RPBE + a Boltzmann size-effect model gives B2 RhAl in Pm-3m (averaged over orientations, single crystal with fully diffuse surfaces) (remark: not checked against measurements; its bulk resistivity comes from a calculation that missed its lab check) a square-wire resistivity at 295 K (5 nm wide) of 39.8 μΩ cm, a square-wire resistivity at 295 K (10 nm wide) of 23.2 μΩ cm, a square-wire resistivity at 295 K (20 nm wide) of 14.5 μΩ cm and a square-wire resistivity at 295 K (50 nm wide) of 8.89 μΩ cm.

r²SCAN + a Boltzmann size-effect model gives PdCd in P4/mmm ((001) top surface, current along [100], single crystal with fully diffuse surfaces) (remark: not checked against measurements; its bulk resistivity comes from a calculation that missed its lab check) a square-wire resistivity at 295 K (5 nm wide) of 45.9 μΩ cm, a square-wire resistivity at 295 K (10 nm wide) of 25.4 μΩ cm and a square-wire resistivity at 295 K (20 nm wide) of 14.8 μΩ cm.

r²SCAN + a Boltzmann size-effect model predicts that FeB-type TiSi in Pnma (J ∥ [01-1] on (111), single crystal, Fuchs-Sondheimer-type diffuse surfaces with p = 0) (remark: not checked against measurements; its bulk resistivity comes from a calculation that missed its lab check) has a square-wire resistivity at 295 K (5 nm wide) of 81.1 μΩ cm, a square-wire resistivity at 295 K (10 nm wide) of 50.6 μΩ cm and a square-wire resistivity at 295 K (20 nm wide) of 35.0 μΩ cm.

r²SCAN + a Boltzmann size-effect model gives fluorite-type CoSi2 in Fm-3m ((001) top surface, current in that plane and perpendicular to [110], single crystal with fully diffuse surfaces) (remark: not checked against measurements; its bulk resistivity comes from a calculation that missed its lab check) a square-wire resistivity at 295 K (5 nm wide) of 28.4 μΩ cm, a square-wire resistivity at 295 K (10 nm wide) of 18.2 μΩ cm and a square-wire resistivity at 295 K (20 nm wide) of 13.2 μΩ cm.